Calculated properties

HSE06+D3 gives trigonal HfPt2S2Se4 [P3m1, No. 156] (-1.6% biaxial strain in the (0001) plane) a calculated minimum vertical band gap of 1.717 eV, an E_strain of 6.495 meV per atom and an average of the two in-plane principal stresses (tension taken as positive) of -2.921 GPa.
PBEsol predicts that NiLu2S4 [Fd-3m] (remark: not the ground state) has a ρ of 6.121 g/cm^3, an avg. NN distance r_NN of 2.366 Å, a cell length a of 10.52 Å and an average Lu-site bond length (6 nearest neighbors) of 2.644 Å.
HSE06 gives triclinic ordered Cd0.25Hg0.25Zn0.5Te0.5Se0.5 [P1, No. 1] (on the lattice of MgHgZn2Te2Se2) a calculated E_gap of 1.29 eV.
r2SCAN gives monoclinic Ag4AuIn3 [P2/m, No. 10] a calculated E_gap of 0.00 eV.